Relaxed structures from a DFT study of SiMe3(NMe2) adsorbed on Ge(110), with one H on each top Ge atom

They can include metastable forms and reference structures, such as a clean host or a free molecule. Learned potentials proposed many of the starting structures, and made any amorphous part.

A slab (C5Ge60H39NSi), relaxed in r2SCAN+rVV10 with the first 24 atoms held:
106
Lattice="11.9997 0 0 0 11.3135 0 0 0 31" pbc="T T F"
H 2 0.518 5
H 6 0.518 5
H 10 0.518 5
H 0 3.724 5
H 4 3.724 5
H 8 3.724 5
H 2 6.175 5
H 6 6.175 5
H 10 6.175 5
H 0 9.381 5
H 4 9.381 5
H 8 9.381 5
Ge 2 1.414 6.253
Ge 6 1.414 6.253
Ge 10 1.414 6.253
Ge 0 2.828 6.253
Ge 4 2.828 6.253
Ge 8 2.828 6.253
Ge 2 7.071 6.253
Ge 6 7.071 6.253
Ge 10 7.071 6.253
Ge 0 8.485 6.253
Ge 4 8.485 6.253
Ge 8 8.485 6.253
Ge 2 -0.001 8.234
Ge 6 -0.001 8.231
Ge 9.999 -0.001 8.232
Ge -0.001 4.243 8.233
Ge 4 4.244 8.232
Ge 8 4.243 8.234
Ge 1.999 5.655 8.232
Ge 6 5.656 8.233
Ge 9.999 5.656 8.233
Ge -0.001 9.9 8.233
Ge 4 9.9 8.233
Ge 8 9.899 8.232
Ge 1.999 1.415 10.226
Ge 6 1.415 10.221
Ge 9.998 1.414 10.223
Ge 4 2.83 10.225
Ge 8 2.831 10.228
Ge 11.998 2.83 10.226
Ge 1.999 7.069 10.224
Ge 6.001 7.068 10.227
Ge 9.998 7.068 10.227
Ge 4 8.483 10.223
Ge 7.999 8.485 10.224
Ge 11.998 8.484 10.224
Ge 1.999 -0.001 12.217
Ge 4 4.245 12.219
Ge 8 4.24 12.229
Ge 11.996 4.244 12.221
Ge 1.998 5.654 12.216
Ge 6.001 5.658 12.226
Ge 9.997 5.661 12.228
Ge -0.001 9.9 12.215
Ge 3.999 9.899 12.214
Ge 7.998 9.897 12.216
Ge 6 11.312 12.209
Ge 9.997 11.311 12.212
Ge 2 1.427 14.191
Ge 5.995 1.424 14.182
Ge 10.004 1.42 14.188
Ge -0.001 2.81 14.191
Ge 3.999 2.812 14.188
Ge 8 2.802 14.201
Ge 1.997 7.084 14.186
Ge 6.005 7.095 14.195
Ge 9.99 7.102 14.197
Ge 0.001 8.473 14.189
Ge 3.996 8.468 14.185
Ge 7.994 8.495 14.206
H 2.003 0.531 15.446
H 5.977 0.514 15.424
H 10.02 0.507 15.43
H 4.004 3.705 15.445
H 11.996 3.704 15.447
H 1.998 6.19 15.441
H 5.999 6.196 15.448
H 0.021 9.379 15.436
H 3.977 9.37 15.434
H 7.999 3.696 15.457
H 9.995 6.203 15.451
H 7.974 9.398 15.457
H 7.981 0.932 16.873
H 10 8.911 16.973
H 8.095 7.444 17.111
H 5.371 10.201 17.11
H 9.972 10.477 17.786
N 8.192 9.373 17.931
C 9.636 9.442 17.863
C 7.905 0.967 17.962
H 6.633 7.966 17.953
C 7.723 8.004 17.98
H 7.218 1.777 18.222
C 5.478 10.404 18.177
H 8.886 1.235 18.36
H 4.898 11.303 18.403
Si 7.269 10.659 18.643
H 10.127 8.985 18.737
H 5.018 9.578 18.725
H 8.066 7.468 18.879
C 7.411 10.696 20.513
H 8.447 10.833 20.83
H 6.825 0.2 20.942
H 7.05 9.765 20.956

A slab (C5Ge60H39NSi), relaxed in r2SCAN+rVV10 with the first 24 atoms held:
106
Lattice="11.9997 0 0 0 11.3135 0 0 0 31" pbc="T T F"
H 2 0.518 5
H 6 0.518 5
H 10 0.518 5
H 0 3.724 5
H 4 3.724 5
H 8 3.724 5
H 2 6.175 5
H 6 6.175 5
H 10 6.175 5
H 0 9.381 5
H 4 9.381 5
H 8 9.381 5
Ge 2 1.414 6.253
Ge 6 1.414 6.253
Ge 10 1.414 6.253
Ge 0 2.828 6.253
Ge 4 2.828 6.253
Ge 8 2.828 6.253
Ge 2 7.071 6.253
Ge 6 7.071 6.253
Ge 10 7.071 6.253
Ge 0 8.485 6.253
Ge 4 8.485 6.253
Ge 8 8.485 6.253
Ge 2 -0.001 8.233
Ge 6 -0.001 8.233
Ge 10 -0.001 8.234
Ge 0 4.243 8.233
Ge 4 4.243 8.234
Ge 8 4.243 8.232
Ge 2 5.656 8.234
Ge 6 5.656 8.232
Ge 10 5.656 8.232
Ge 0 9.9 8.233
Ge 3.999 9.901 8.233
Ge 8 9.901 8.234
Ge 2 1.413 10.226
Ge 6.001 1.411 10.226
Ge 9.999 1.412 10.228
Ge -0.001 2.828 10.225
Ge 4 2.827 10.226
Ge 8 2.828 10.222
Ge 1.999 7.072 10.226
Ge 5.999 7.073 10.221
Ge 9.999 7.072 10.221
Ge 3.999 8.488 10.225
Ge 8 8.488 10.228
Ge 11.998 8.488 10.227
Ge 1.999 0 12.22
Ge 6.001 0 12.223
Ge 9.998 0.006 12.23
Ge -0.001 4.243 12.216
Ge 4 4.243 12.217
Ge 7.999 4.242 12.212
Ge 2 5.656 12.218
Ge 6 5.657 12.209
Ge 9.998 5.656 12.21
Ge 4 9.901 12.22
Ge 8.001 9.897 12.228
Ge 11.997 9.902 12.222
Ge 1.997 1.432 14.191
Ge 6.005 1.436 14.191
Ge 9.987 1.448 14.2
Ge -0.001 2.819 14.193
Ge 4 2.813 14.19
Ge 7.991 2.841 14.2
Ge 2.001 7.085 14.192
Ge 5.997 7.08 14.182
Ge 10.005 7.076 14.187
Ge 0 8.467 14.191
Ge 4.001 8.469 14.19
Ge 8.002 8.46 14.201
H 1.998 0.536 15.445
H 6.005 0.538 15.444
H 0.016 3.725 15.44
H 3.995 3.712 15.443
H 7.963 3.749 15.447
H 2.003 6.189 15.447
H 5.983 6.169 15.423
H 10.021 6.16 15.426
H 4.005 9.362 15.446
H 11.995 9.36 15.448
H 9.987 0.552 15.455
H 8.001 9.355 15.455
H 9.91 3.146 16.948
H 7.974 6.653 16.85
H 7.905 1.825 17.121
H 5.329 4.754 17.266
C 9.597 3.708 17.84
H 10.009 4.714 17.751
N 8.152 3.747 17.922
C 8.027 6.673 17.941
C 7.587 2.416 17.991
H 6.497 2.456 17.98
H 9.065 6.863 18.223
C 5.52 4.947 18.325
H 7.437 7.526 18.286
H 5.019 5.883 18.585
H 10.061 3.221 18.711
Si 7.35 5.092 18.673
H 7.903 1.863 18.89
H 5.045 4.154 18.905
C 7.619 5.13 20.529
H 8.682 5.212 20.772
H 7.241 4.222 21.004
H 7.111 5.98 20.991

A slab (C5Ge60H39NSi), relaxed in r2SCAN+rVV10 with the first 24 atoms held:
106
Lattice="11.9997 0 0 0 11.3135 0 0 0 31" pbc="T T F"
H 2 0.518 5
H 6 0.518 5
H 10 0.518 5
H 0 3.724 5
H 4 3.724 5
H 8 3.724 5
H 2 6.175 5
H 6 6.175 5
H 10 6.175 5
H 0 9.381 5
H 4 9.381 5
H 8 9.381 5
Ge 2 1.414 6.253
Ge 6 1.414 6.253
Ge 10 1.414 6.253
Ge 0 2.828 6.253
Ge 4 2.828 6.253
Ge 8 2.828 6.253
Ge 2 7.071 6.253
Ge 6 7.071 6.253
Ge 10 7.071 6.253
Ge 0 8.485 6.253
Ge 4 8.485 6.253
Ge 8 8.485 6.253
Ge 6 0 8.234
Ge 0.001 4.244 8.232
Ge 4 4.243 8.233
Ge 8 4.243 8.235
Ge 2.001 5.656 8.233
Ge 6 5.656 8.233
Ge 10 5.655 8.232
Ge 0 9.899 8.232
Ge 4.001 9.899 8.234
Ge 8 9.9 8.232
Ge 2.001 11.312 8.233
Ge 10 11.312 8.23
Ge 2 1.415 10.223
Ge 6 1.415 10.226
Ge 10 1.415 10.218
Ge 0 2.831 10.223
Ge 4 2.831 10.227
Ge 8 2.83 10.229
Ge 2.002 7.069 10.226
Ge 6.003 7.066 10.228
Ge 9.999 7.068 10.225
Ge 0.001 8.482 10.223
Ge 4.002 8.484 10.227
Ge 8.001 8.484 10.222
Ge 1.999 -0.001 12.215
Ge 6.001 -0.001 12.218
Ge 10.002 0.001 12.205
Ge 0.001 4.245 12.217
Ge 4 4.245 12.221
Ge 8.005 4.233 12.234
Ge 2 5.66 12.223
Ge 6.004 5.652 12.224
Ge 9.999 5.657 12.222
Ge 4 9.9 12.219
Ge 8.002 9.901 12.211
Ge 11.999 9.898 12.212
Ge 2.003 1.431 14.185
Ge 6.001 1.422 14.195
Ge 10.016 1.408 14.188
Ge 0 2.812 14.186
Ge 4.005 2.812 14.191
Ge 8.013 2.791 14.207
Ge 1.993 7.095 14.195
Ge 5.999 7.089 14.191
Ge 9.998 7.091 14.193
Ge 3.997 8.473 14.193
Ge 7.996 8.476 14.185
Ge 11.994 8.483 14.193
H 2.005 0.53 15.436
H 5.985 0.518 15.444
H 10.063 0.479 15.414
H 4.002 3.706 15.446
H 11.994 3.712 15.438
H 1.993 6.198 15.449
H 6.004 6.198 15.449
H 9.996 6.191 15.444
H 4 9.371 15.447
H 7.983 9.386 15.428
H 11.982 9.396 15.433
H 8.015 3.686 15.462
H 8.282 0.126 16.876
H 9.921 8.555 16.927
H 0.093 1.533 17.13
H 1.192 10.713 17.337
H 10.431 1.738 17.688
C 11.377 1.242 17.91
N 11.214 11.115 17.921
C 8.288 0.036 17.964
C 9.708 8.619 17.996
H 0.353 9.358 18.095
C 0.483 10.441 18.128
H 8.714 8.197 18.164
H 7.372 10.829 18.256
H 8.236 1.042 18.387
H 10.424 7.981 18.52
Si 9.774 10.395 18.577
H 11.759 1.639 18.865
H 0.951 10.7 19.092
C 9.765 10.414 20.453
H 9.799 0.122 20.842
H 8.866 9.94 20.854
H 10.626 9.877 20.859
